Calculated properties

Within r2SCAN+rVV10, monoclinic C15H12BrNO [P2_1] is found to have a N 2p orbital occupancy per atom of 4.1, an occupied N 2p band center relative to the valence band maximum of -5.66 eV, a Br 4p orbital occupancy per atom of 5.0 and an occupied Br 4p band center relative to the valence band maximum of -3.16 eV.
Within r2SCAN+rVV10, TlPuS2 [R-3m] is found to have a S 3p orbital occupancy per atom of 4.5 and an occupied S 3p band center relative to the valence band maximum of -3.25 eV.
Cs3CmF6 [P21/c] was studied in DFT (r2SCAN), where its F 2p orbital occupancy per atom equals 5.7 and its occupied F 2p band center relative to the valence band maximum equals -3.21 eV.
Within r2SCAN+rVV10, monoclinic C3H9NOSi [P2_1/c] is found to have a N 2p orbital occupancy per atom of 3.2, an occupied N 2p band center relative to the valence band maximum of -3.18 eV, a H 1s orbital occupancy per atom of 0.8, an occupied H 1s band center relative to the valence band maximum of -3.74 eV, a Si 3p orbital occupancy per atom of 2.0 and an occupied Si 3p band center relative to the valence band maximum of -2.93 eV.
triclinic CuIn2Se3S [P1] was studied in r2SCAN+rVV10, where its Cu 3d orbital occupancy per atom equals 9.6, its mean energy of the filled copper 3d states measured from the Fermi level equals -2.04 eV, its In 5s orbital occupancy per atom equals 1.0, its mean energy of the filled indium 5s states measured from the Fermi level equals -6.06 eV, its In 5p orbital occupancy per atom equals 1.6 and its Se 4p orbital occupancy per atom equals 4.5.
Within DFT (r2SCAN), Pd4AuBi [C2/m] is found to have a Bi 6p orbital occupancy per atom of 3.0 and a mean energy of the filled bismuth 6p states measured from the Fermi level of -4.48 eV.
triclinic La5Ga4SnSb10 [P1] was studied in r2SCAN+rVV10, where its La 5d orbital occupancy per atom equals 2.1, its mean energy of the filled lanthanum 5d states measured from the Fermi level equals -2.58 eV, its La 4f orbital occupancy per atom equals 0.2, its mean energy of the filled lanthanum 4f states measured from the Fermi level equals -1.57 eV, its Ga 4s orbital occupancy per atom equals 1.2 and its mean energy of the filled gallium 4s states measured from the Fermi level equals -6.32 eV.
hexagonal Ca2La3Bi3 [P6_3/mcm] was studied in r2SCAN+rVV10, where its Bi 6p orbital occupancy per atom equals 4.0 and its mean energy of the filled bismuth 6p states measured from the Fermi level equals -2.77 eV.
Within DFT (r2SCAN), monoclinic BaRhNbO6 [C2] is found to have an O 2p orbital occupancy per atom of 4.9 and an occupied O 2p band center relative to the valence band maximum of -2.85 eV.
monoclinic CaIrZnAl [C2/m] was studied in DFT (r2SCAN), where its Ir 5d orbital occupancy per atom equals 8.6, its mean energy of the filled iridium 5d states measured from the Fermi level equals -2.64 eV, its Zn 3d orbital occupancy per atom equals 10, its mean energy of the filled zinc 3d states measured from the Fermi level equals -7.29 eV, its Al 3p orbital occupancy per atom equals 2.4 and its mean energy of the filled aluminum 3p states measured from the Fermi level equals -3.19 eV.
Within DFT (r2SCAN), Sc2Fe2In [C2/m] is found to have an In 5p orbital occupancy per atom of 2.9 and a mean energy of the filled indium 5p states measured from the Fermi level of -2.47 eV.
Within DFT (r2SCAN), CeHf3O8 [P1] is found to have an O 2p orbital occupancy per atom of 4.9 and an occupied O 2p band center relative to the valence band maximum of -2.22 eV.
Within DFT (r2SCAN), monoclinic Cs3HSe2O8 [C2/c] is found to have an O 2p orbital occupancy per atom of 4.9 and an occupied O 2p band center relative to the valence band maximum of -1.69 eV.
Within DFT (r2SCAN), ThH2Po [Pmmn] is found to have a Po 6p orbital occupancy per atom of 4.3 and an occupied Po 6p band center relative to the valence band maximum of -2.27 eV.
Within r2SCAN+U, RbMnPuBr6 [P-31c] is found to have a Rb 4p orbital occupancy per atom of 6.0, an occupied Rb 4p band center relative to the valence band maximum of -9.96 eV, a Mn 3d orbital occupancy per atom of 5.2, an occupied Mn 3d band center relative to the valence band maximum of -3.47 eV, a Pu 6d orbital occupancy per atom of 1.8 and a Pu 5f orbital occupancy per atom of 5.2.
Within r2SCAN+rVV10, hexagonal La2PdSb2 [P6_3mc] is found to have a La 5d orbital occupancy per atom of 2.0, a mean energy of the filled lanthanum 5d states measured from the Fermi level of -2.53 eV, a La 4f orbital occupancy per atom of 0.2, a mean energy of the filled lanthanum 4f states measured from the Fermi level of -1.72 eV, a Pd 4d orbital occupancy per atom of 9.4 and a mean energy of the filled palladium 4d states measured from the Fermi level of -3.15 eV.
rhombohedral LiTb2FeO6 [R-3] was studied in r2SCAN+U, where its Tb 5d orbital occupancy per atom equals 1.2, its occupied Tb 5d band center relative to the valence band maximum equals -2.83 eV, its Fe 3d orbital occupancy per atom equals 5.6, its occupied Fe 3d band center relative to the valence band maximum equals -5.56 eV, its O 2p orbital occupancy per atom equals 4.9 and its occupied O 2p band center relative to the valence band maximum equals -2.32 eV.
orthorhombic SrAu2Al [Pnma] was studied in DFT (r2SCAN), where its Au 5d orbital occupancy per atom equals 9.7, its mean energy of the filled gold 5d states measured from the Fermi level equals -4.98 eV, its Al 3p orbital occupancy per atom equals 2.6 and its mean energy of the filled aluminum 3p states measured from the Fermi level equals -3.24 eV.
NbPd12Al3 [P4/mmm] was studied in DFT (r2SCAN), where its Nb 4d orbital occupancy per atom equals 3.9, its mean energy of the filled niobium 4d states measured from the Fermi level equals -3.29 eV, its Pd 4d orbital occupancy per atom equals 9.3, its mean energy of the filled palladium 4d states measured from the Fermi level equals -2.98 eV, its Al 3p orbital occupancy per atom equals 1.9 and its mean energy of the filled aluminum 3p states measured from the Fermi level equals -3.89 eV.
Within r2SCAN+rVV10, triclinic Ba(OH)Cl·4H2O [P-1] is found to have a Cl 3p orbital occupancy per atom of 5.7 and an occupied Cl 3p band center relative to the valence band maximum of -0.60 eV.
Within r2SCAN+U+rVV10, triclinic NiRe2O8·4H2O [P-1] is found to have a Ni 3d orbital occupancy per atom of 8.2, an occupied Ni 3d band center relative to the valence band maximum of -1.80 eV, a Re 5d orbital occupancy per atom of 3.9, an occupied Re 5d band center relative to the valence band maximum of -4.84 eV, an O 2p orbital occupancy per atom of 4.8 and an occupied O 2p band center relative to the valence band maximum of -3.00 eV.
orthorhombic Ag3Au2Ga3 [Cmcm] was studied in DFT (r2SCAN), where its Ga 4p orbital occupancy per atom equals 2.3 and its mean energy of the filled gallium 4p states measured from the Fermi level equals -3.96 eV.
Within DFT (r2SCAN), tetragonal SrRhPdAs2 [I-4m2] is found to have a Rh 4d orbital occupancy per atom of 8.5, a mean energy of the filled rhodium 4d states measured from the Fermi level of -2.54 eV, a Pd 4d orbital occupancy per atom of 9.3, a mean energy of the filled palladium 4d states measured from the Fermi level of -3.65 eV, an As 4s orbital occupancy per atom of 1.7 and a mean energy of the filled arsenic 4s states measured from the Fermi level of -11.77 eV.
K2Cr2TiTe6 [C2/m] was studied in r2SCAN+rVV10, where its Te 5s orbital occupancy per atom equals 1.8, its mean energy of the filled tellurium 5s states measured from the Fermi level equals -11.37 eV, its Te 5p orbital occupancy per atom equals 4.6 and its mean energy of the filled tellurium 5p states measured from the Fermi level equals -2.96 eV.
monoclinic Pt5Ge [C2/m] was studied in DFT (r2SCAN), where its Pt 5d orbital occupancy per atom equals 9.0, its mean energy of the filled platinum 5d states measured from the Fermi level equals -3.37 eV, its Ge 4s orbital occupancy per atom equals 1.5, its mean energy of the filled germanium 4s states measured from the Fermi level equals -9.36 eV, its Ge 4p orbital occupancy per atom equals 2.7 and its mean energy of the filled germanium 4p states measured from the Fermi level equals -5.20 eV.
Within DFT (r2SCAN), orthorhombic Y3RhIr2ZnSn2 [Amm2] is found to have a Zn 3d orbital occupancy per atom of 10, a mean energy of the filled zinc 3d states measured from the Fermi level of -7.07 eV, a Sn 5s orbital occupancy per atom of 1.3, a mean energy of the filled tin 5s states measured from the Fermi level of -8.01 eV, a Sn 5p orbital occupancy per atom of 2.8 and a mean energy of the filled tin 5p states measured from the Fermi level of -3.20 eV.
Within DFT (r2SCAN), rhombohedral Co4Ga3Sn [R-3m] is found to have a Co 3d orbital occupancy per atom of 8.0, a mean energy of the filled cobalt 3d states measured from the Fermi level of -1.88 eV, a Ga 4s orbital occupancy per atom of 1.1, a mean energy of the filled gallium 4s states measured from the Fermi level of -7.73 eV, a Ga 4p orbital occupancy per atom of 2.4 and a mean energy of the filled gallium 4p states measured from the Fermi level of -4.64 eV.
rhombohedral LaPdCuIn [R3m] was studied in DFT (r2SCAN), where its La 5d orbital occupancy per atom equals 2.1, its mean energy of the filled lanthanum 5d states measured from the Fermi level equals -2.26 eV, its La 4f orbital occupancy per atom equals 0.2, its mean energy of the filled lanthanum 4f states measured from the Fermi level equals -1.98 eV, its Pd 4d orbital occupancy per atom equals 9.3 and its mean energy of the filled palladium 4d states measured from the Fermi level equals -3.15 eV.
Within DFT (r2SCAN), orthorhombic Y4CoPd3 [Pmm2] is found to have an Y 4d orbital occupancy per atom of 2.0, a mean energy of the filled yttrium 4d states measured from the Fermi level of -2.03 eV, a Pd 4d orbital occupancy per atom of 9.3, a mean energy of the filled palladium 4d states measured from the Fermi level of -3.44 eV, a Co 3d orbital occupancy per atom of 7.9 and a mean energy of the filled cobalt 3d states measured from the Fermi level of -1.58 eV.
Mg4IrPtSn2 [P-6m2] was studied in DFT (r2SCAN), where its Sn 5p orbital occupancy per atom equals 3.5 and its mean energy of the filled tin 5p states measured from the Fermi level equals -3.44 eV.
rhombohedral Ca2BiInO6 [R-3] was studied in DFT (r2SCAN), where its In 5p orbital occupancy per atom equals 0.7, its occupied In 5p band center relative to the valence band maximum equals -2.64 eV, its O 2p orbital occupancy per atom equals 5.1 and its occupied O 2p band center relative to the valence band maximum equals -1.37 eV.
Within r2SCAN+rVV10, PdSbSe4 [C2/m] is found to have a Pd 4d orbital occupancy per atom of 8.7, a mean energy of the filled palladium 4d states measured from the Fermi level of -4.30 eV, a Sb 5s orbital occupancy per atom of 1.7, a mean energy of the filled antimony 5s states measured from the Fermi level of -9.77 eV, a Sb 5p orbital occupancy per atom of 2.6 and a Se 4p orbital occupancy per atom of 4.3.